First-principles data

Task: estimate the r2SCAN result for monoclinic Cu2HgGeSe2S2 (No. 5).
Answer: rms displacement along one axis at 0 K (Cu) 0.054 Å, rms displacement along one axis at 0 K (Hg) 0.044 Å, rms displacement along one axis at 0 K (Ge) 0.041 Å, rms displacement along one axis at 0 K (Se) 0.043 Å and rms displacement along one axis at 0 K (S) 0.051 Å

Q: What does r2SCAN give for triclinic CuAl3Se5 (No. 1)?
A: The rms displacement along one axis at 0 K (Cu) is 0.055 Å, the rms displacement along one axis at 0 K (Al) is 0.053 Å and the rms displacement along one axis at 0 K (Se) is 0.043 Å.

Q: What does r2SCAN give for eta-carbide Mo3Co3C?
A: The rms displacement along one axis at 0 K (Mo) is 0.037 Å, the rms displacement along one axis at 0 K (Co) is 0.040 Å and the rms displacement along one axis at 0 K (C) is 0.053 Å.

Q: What does r2SCAN+rVV10 give for orthorhombic BiO(IO3) (No. 29)?
A: The rms displacement along one axis at 0 K (Bi) is 0.032 Å, the rms displacement along one axis at 0 K (I) is 0.034 Å and the rms displacement along one axis at 0 K (O) is 0.064 Å.

Q: What does r2SCAN give for berthierite (FeSb2S4) (No. 62)?
A: The rms displacement along one axis at 0 K (Fe) is 0.052 Å, the rms displacement along one axis at 0 K (Sb) is 0.042 Å and the rms displacement along one axis at 0 K (S) is 0.055 Å.

Q: What does r2SCAN give for NaP (P212121)?
A: The rms displacement along one axis at 0 K (Na) is 0.077 Å and the rms displacement along one axis at 0 K (P) is 0.057 Å.

Q: What does r2SCAN+rVV10 give for monoclinic LiTlHPO3 (No. 5)?
A: The rms displacement along one axis at 0 K (Li) is 0.082 Å, the rms displacement along one axis at 0 K (Tl) is 0.044 Å, the rms displacement along one axis at 0 K (H) is 0.136 Å, the rms displacement along one axis at 0 K (P) is 0.050 Å and the rms displacement along one axis at 0 K (O) is 0.069 Å.